Simulation summary

intermetallic MgSc7 in P-6m2, #187, neutral interstitial hydrogen atom, supercell size: 24 atoms, chemical potential limit: Sc-rich by r²SCAN → ΔEf -0.83 eV
ordered PbCdSe0.5S1.5 in I4/mmm, #139 by LDA → calculated energy band gap 0.00 eV
tungsten rhenium oxide (WReO6) in P4/mmm, #123 by GGA-PBEsol → near-Fermi-level density of states (DOS, window half-width ≈ 0.4 eV) 0.168 states/eV per atom
WMo4 in Fmmm, (010) surface, 6.6 Å film by EAM (force field) → surface energy per unit area 2.24 J/m^2
rutile-type ZrO2, bismuth on the zirconium site, 1 out of 8 by r2SCAN+D3(BJ)-ATM → substitutional energy 8.52 eV
yttrium scandium oxide (YSc3O6) in R3, #146 by LDA → heat of formation -3.88 eV per atom
Ba2IrO4 in I4/mmm by SevenNet-l3i5 (machine-learned potential) → heat of formation -1.86 eV per atom
copper iron titanium oxide (CuFeTi2O6) in R3, #146 by GGA-PBEsol → calculated energy of the lowest unoccupied state relative to the highest occupied state 0.153 eV
ordered CdS0.5Se0.5 in Cm, #8, neutral vacant sulfur site (site 1 of 3), 36 atoms/cell by SCAN → calculated largest Eg near the Fermi energy 1.557 eV, calculated energy of the lowest unoccupied state relative to the highest occupied state 1.557 eV
ordered LiFeSTe0.75Se0.25 in P3m1, #156 by r²SCAN → near-Fermi-level density of states (DOS, window half-width ≈ 0.4 eV) 0.585 states/eV per atom
rocksalt YN, zirconium on the yttrium site, Zr doping level: 25% by r²SCAN (remark: doubtful) → net μ_spin per cell 0.184 μ_B, maximum local spin moment 0.084 μ_B
K2NiF4-type Sr2VO4, (001)-oriented surface, 6.3 Å thick film by HSE (remark: doubtful: this k-mesh is coarse for a metal) → work function Φ 2.22 eV
Ru, film with its surfaces parallel to the (0001) planes, ~11 Å thick, outermost Ru replaced by Ir by GGA-PBE → work function Φ 5.42 eV
intermetallic Fe2Co3Al in P4/mmm, #123 by LDA → net magnetic moment μ 1.64 μ_B/atom
alpha-quartz SiO2 in P3121, #152, (0001)-oriented surface, 7.4 Å thick film by HSE06@PBE → ionization energy 9.83 eV [expt.: SiO2 (amorphous): ionisation energy = 9.4 eV]
GePbCSn in P3m1, (11-20) surface, 8.1 Å film by GGA-PBEsol → surface energy per unit area 0.51 J/m^2
Bi3 Sb1 Se2 Te4, two-dimensional structure by GGA-PBE → mean nearest-neighbour (NN) spacing 2.996 Å, separation of the outermost nuclei along the surface normal 7.427 Å, lattice parameter along the a axis 4.316 Å, length of lattice vector b 7.486 Å, mean bond length at the Bi site for 6-fold coordination 3.143 Å, mean bond length at the Sb site for 6-fold coordination 3.027 Å
Ti2MnCo in P4/mmm by r²SCAN (remark: doubtful) → near-Fermi-level density of states (DOS, window half-width ≈ 0.2 eV) 0.389 states/eV per atom, spin polarisation in the vicinity of the Fermi level 26.24 %
FeB-type YPt in Pnma, #62, (010)-oriented surface, 9.0 Å thick film by GGA-PBEsol → work function Φ 3.63 eV
ScTlSe2 in R-3m by PET-MAD-S 1.6 (machine-learned potential) → average volume per atom 26.2 Å3/atom
InCu7O4 in P2/m, N substituting for O (4-fold site), 1 in 8 by GGA-PBEsol → substitutional energy 1.91 eV
ordered In0.5AlGa0.5O3 in Cm, #8 by GGA-PBEsol → density 5.072 g/cm³, mean nearest-neighbour (NN) spacing 1.828 Å, lattice parameter along the a axis 12.45 Å, length of lattice vector b 3.086 Å, c 5.843 Å, conventional unit cell angle β 102.6 °
In2AlN3, (100) film, about 10 Å thick (on the ordered crystal's own axes), with Sc for the outermost In by GGA-PBEsol → EA 2.08 eV
ordered SrCaSi0.5Ge0.5 in Pmn21, #31, (100)-oriented surface, 7.4 Å thick film by LDA → EA 3.19 eV